Simulation summary

MACE-MPA-0 (machine-learned potential) run on TaGe (No. 198) finished: volume = 17 Å³/atom